## CaGeTe2 (P4/mmm)
r2SCAN+rVV10 shifted to the HSE06 gap results
calculated excess of the optical onset over the energy gap: 0.04 eV
energy at which direct absorption first reaches 10 per micrometre: 1.43 eV
α at 589 nm (direct transitions only): 110 per μm
limiting efficiency of a 0.5-micrometre-thick solar cell based on the direct absorption spectrum: 30.7 %

## niobium(IV) chloride (C2/m)
r2SCAN+rVV10 shifted to the HSE06 gap results
calculated excess of the optical onset over the energy gap: 0.61 eV
energy at which direct absorption first reaches 10 per micrometre: 3.48 eV
α at 589 nm (direct transitions only): 0.38 per μm
limiting efficiency of a 0.5-micrometre-thick solar cell based on the direct absorption spectrum: 8.5 %

## Bi2Ag3K2Fr (R-3m)
r2SCAN shifted to the HSE06 gap + spin-orbit coupling results
calculated excess of the optical onset over the energy gap: 0.13 eV
energy at which direct absorption first reaches 10 per micrometre: 1.79 eV
α at 589 nm (direct transitions only): 30 per μm
limiting efficiency of a 0.5-micrometre-thick solar cell based on the direct absorption spectrum: 28.4 %

## Bi3ScBa3 (Cmce)
r2SCAN+rVV10 shifted to the HSE06 gap results
calculated excess of the optical onset over the energy gap: 0.17 eV
energy at which direct absorption first reaches 10 per micrometre: 1.85 eV
α at 589 nm (direct transitions only): 21 per μm
limiting efficiency of a 0.5-micrometre-thick solar cell based on the direct absorption spectrum: 28.3 %

## Co5Ba5O13F (Cc)
r2SCAN+U shifted to the HSE06 gap results
calculated excess of the optical onset over the energy gap: 0.30 eV
energy at which direct absorption first reaches 10 per micrometre: 2.88 eV
α at 589 nm (direct transitions only): 0.077 per μm
limiting efficiency of a 0.5-micrometre-thick solar cell based on the direct absorption spectrum: 14.9 %

## AuMgLaP2 (P3m1)
r2SCAN shifted to the HSE06 gap results
calculated excess of the optical onset over the energy gap: 0.68 eV
energy at which direct absorption first reaches 10 per micrometre: 1.95 eV
α at 589 nm (direct transitions only): 21 per μm
limiting efficiency of a 0.5-micrometre-thick solar cell based on the direct absorption spectrum: 14.0 %

## CdCaLi2Sb2 (Pmc21)
r2SCAN shifted to the HSE06 gap results
calculated excess of the optical onset over the energy gap: 0.41 eV
energy at which direct absorption first reaches 10 per micrometre: 2.13 eV
α at 589 nm (direct transitions only): 9.3 per μm
limiting efficiency of a 0.5-micrometre-thick solar cell based on the direct absorption spectrum: 21.0 %

## Ag3Na2RbSb2 (R-3m)
r2SCAN+rVV10 shifted to the HSE06 gap results
calculated excess of the optical onset over the energy gap: 0.02 eV
energy at which direct absorption first reaches 10 per micrometre: 1.75 eV
α at 589 nm (direct transitions only): 27 per μm
limiting efficiency of a 0.5-micrometre-thick solar cell based on the direct absorption spectrum: 30.3 %

## SnCuYTe2Se (Cmcm)
r2SCAN+rVV10 shifted to the HSE06 gap results
calculated excess of the optical onset over the energy gap: 0.44 eV
energy at which direct absorption first reaches 10 per micrometre: 2.04 eV
α at 589 nm (direct transitions only): 19 per μm
limiting efficiency of a 0.5-micrometre-thick solar cell based on the direct absorption spectrum: 18.0 %

## ZnMgBiO4 (Imma)
r2SCAN shifted to the HSE06 gap results
calculated excess of the optical onset over the energy gap: 0.33 eV
energy at which direct absorption first reaches 10 per micrometre: 1.20 eV
α at 589 nm (direct transitions only): 1.7 per μm
limiting efficiency of a 0.5-micrometre-thick solar cell based on the direct absorption spectrum: 17.2 %

## C20H18CdN8O10 (P-1)
r2SCAN+rVV10 shifted to the HSE06 gap results
calculated excess of the optical onset over the energy gap: 0.07 eV
energy at which direct absorption first reaches 10 per micrometre: 2.68 eV
α at 589 nm (direct transitions only): 0.00 per μm
limiting efficiency of a 0.5-micrometre-thick solar cell based on the direct absorption spectrum: 10.3 %

## LuSeAt (Pmmn)
r2SCAN shifted to the HSE06 gap + spin-orbit coupling results
calculated excess of the optical onset over the energy gap: 0.44 eV
energy at which direct absorption first reaches 10 per micrometre: 2.97 eV
α at 589 nm (direct transitions only): 0.00 per μm
limiting efficiency of a 0.5-micrometre-thick solar cell based on the direct absorption spectrum: 10.5 %

## CuCa2O2F2 (I4/mmm)
r2SCAN shifted to the HSE06 gap results
calculated excess of the optical onset over the energy gap: 1.03 eV
energy at which direct absorption first reaches 10 per micrometre: 3.55 eV
α at 589 nm (direct transitions only): 0.00 per μm
limiting efficiency of a 0.5-micrometre-thick solar cell based on the direct absorption spectrum: 0.7 %

## HgNa5F8 (I-4)
r2SCAN shifted to the HSE06 gap results
calculated excess of the optical onset over the energy gap: 0.05 eV
energy at which direct absorption first reaches 10 per micrometre: 1.85 eV
α at 589 nm (direct transitions only): 23 per μm
limiting efficiency of a 0.5-micrometre-thick solar cell based on the direct absorption spectrum: 25.3 %

## CuK3Ge4 (Pmmn)
r2SCAN shifted to the HSE06 gap results
calculated excess of the optical onset over the energy gap: 0.39 eV
energy at which direct absorption first reaches 10 per micrometre: 1.81 eV
limiting efficiency of a 0.5-micrometre-thick solar cell based on the direct absorption spectrum: 20.7 %

## NpKCsS3 (C2/c)
r2SCAN+rVV10 shifted to the HSE06 gap results
calculated excess of the optical onset over the energy gap: 0.16 eV
energy at which direct absorption first reaches 10 per micrometre: 2.45 eV
α at 589 nm (direct transitions only): 0.00 per μm
limiting efficiency of a 0.5-micrometre-thick solar cell based on the direct absorption spectrum: 14.4 %

## AgZrTeO6 (C2/c)
r2SCAN shifted to the HSE06 gap results
calculated excess of the optical onset over the energy gap: 0.21 eV
energy at which direct absorption first reaches 10 per micrometre: 2.22 eV
α at 589 nm (direct transitions only): 1.0 per μm
limiting efficiency of a 0.5-micrometre-thick solar cell based on the direct absorption spectrum: 16.9 %

## Ag2BaGeSeS3 (Cm)
r2SCAN+rVV10 shifted to the HSE06 gap results
calculated excess of the optical onset over the energy gap: 1.25 eV
energy at which direct absorption first reaches 10 per micrometre: 3.18 eV
α at 589 nm (direct transitions only): 0.016 per μm
limiting efficiency of a 0.5-micrometre-thick solar cell based on the direct absorption spectrum: 4.7 %

## Li3CuFe2O6 (C2/m)
r2SCAN+U shifted to the HSE06 gap results
calculated excess of the optical onset over the energy gap: 0.28 eV
energy at which direct absorption first reaches 10 per micrometre: 2.76 eV
α at 589 nm (direct transitions only): 0.00 per μm
limiting efficiency of a 0.5-micrometre-thick solar cell based on the direct absorption spectrum: 12.7 %

## CuRb3Cl5 (Ibam)
r2SCAN+rVV10 shifted to the HSE06 gap results
calculated excess of the optical onset over the energy gap: 0.06 eV
energy at which direct absorption first reaches 10 per micrometre: 3.67 eV
α at 589 nm (direct transitions only): 0.00 per μm
limiting efficiency of a 0.5-micrometre-thick solar cell based on the direct absorption spectrum: 13.9 %

## NiMn5O10B2 (Pmc21)
r2SCAN+U shifted to the HSE06 gap results
calculated excess of the optical onset over the energy gap: 0.18 eV
energy at which direct absorption first reaches 10 per micrometre: 1.74 eV
limiting efficiency of a 0.5-micrometre-thick solar cell based on the direct absorption spectrum: 25.3 %

## K2CdSnBr6 (R3)
r2SCAN+rVV10 shifted to the HSE06 gap results
calculated excess of the optical onset over the energy gap: 0.54 eV
energy at which direct absorption first reaches 10 per micrometre: 3.09 eV
α at 589 nm (direct transitions only): 0.00 per μm
limiting efficiency of a 0.5-micrometre-thick solar cell based on the direct absorption spectrum: 3.1 %

## Cd3TeS2 (Fdd2)
r2SCAN+rVV10 shifted to the HSE06 gap results
calculated excess of the optical onset over the energy gap: 0.10 eV
energy at which direct absorption first reaches 10 per micrometre: 3.15 eV
α at 589 nm (direct transitions only): 4.2 per μm
limiting efficiency of a 0.5-micrometre-thick solar cell based on the direct absorption spectrum: 26.1 %

## Cu2BiGdO2Se2 (P4mm)
r2SCAN shifted to the HSE06 gap results
calculated excess of the optical onset over the energy gap: 0.03 eV
energy at which direct absorption first reaches 10 per micrometre: 2.57 eV
α at 589 nm (direct transitions only): 3.7 per μm
limiting efficiency of a 0.5-micrometre-thick solar cell based on the direct absorption spectrum: 31.7 %

## PaLiGeS4 (Imma)
r2SCAN shifted to the HSE06 gap results
calculated excess of the optical onset over the energy gap: 0.37 eV
energy at which direct absorption first reaches 10 per micrometre: 2.68 eV
α at 589 nm (direct transitions only): 1.1 per μm
limiting efficiency of a 0.5-micrometre-thick solar cell based on the direct absorption spectrum: 18.2 %

## CoGeIrO6 (P-31c)
r2SCAN+U shifted to the HSE06 gap results
calculated excess of the optical onset over the energy gap: 0.12 eV
energy at which direct absorption first reaches 10 per micrometre: 1.58 eV
α at 589 nm (direct transitions only): 49 per μm
limiting efficiency of a 0.5-micrometre-thick solar cell based on the direct absorption spectrum: 28.9 %

## PbNa4Si2Te6 (C2)
r2SCAN shifted to the HSE06 gap + spin-orbit coupling results
calculated excess of the optical onset over the energy gap: 0.34 eV
energy at which direct absorption first reaches 10 per micrometre: 2.42 eV
α at 589 nm (direct transitions only): 0.00 per μm
limiting efficiency of a 0.5-micrometre-thick solar cell based on the direct absorption spectrum: 15.4 %

## Zr2LaLiN4 (Cmcm)
r2SCAN shifted to the HSE06 gap results
calculated excess of the optical onset over the energy gap: 0.69 eV
energy at which direct absorption first reaches 10 per micrometre: 2.22 eV
α at 589 nm (direct transitions only): 8.3 per μm
limiting efficiency of a 0.5-micrometre-thick solar cell based on the direct absorption spectrum: 14.7 %

## RuKCl4 (P-1)
r2SCAN+rVV10 shifted to the HSE06 gap results
calculated excess of the optical onset over the energy gap: 0.04 eV
energy at which direct absorption first reaches 10 per micrometre: 3.65 eV
α at 589 nm (direct transitions only): 5.8 per μm
limiting efficiency of a 0.5-micrometre-thick solar cell based on the direct absorption spectrum: 18.2 %

## NpPa2Rb2Se6 (C2/m)
r2SCAN+rVV10 shifted to the HSE06 gap results
calculated excess of the optical onset over the energy gap: 0.05 eV
energy at which direct absorption first reaches 10 per micrometre: 0.64 eV
α at 589 nm (direct transitions only): 9.8 per μm
limiting efficiency of a 0.5-micrometre-thick solar cell based on the direct absorption spectrum: 6.2 %

## GaPb2NaO6 (R3)
r2SCAN shifted to the HSE06 gap results
calculated excess of the optical onset over the energy gap: 0.35 eV
energy at which direct absorption first reaches 10 per micrometre: 2.52 eV
α at 589 nm (direct transitions only): 3.7 per μm
limiting efficiency of a 0.5-micrometre-thick solar cell based on the direct absorption spectrum: 22.3 %

## Pb2KRbCl6 (Amm2)
r2SCAN shifted to the HSE06 gap + spin-orbit coupling results
calculated excess of the optical onset over the energy gap: 0.09 eV
energy at which direct absorption first reaches 10 per micrometre: 3.45 eV
α at 589 nm (direct transitions only): 0.00 per μm
limiting efficiency of a 0.5-micrometre-thick solar cell based on the direct absorption spectrum: 15.1 %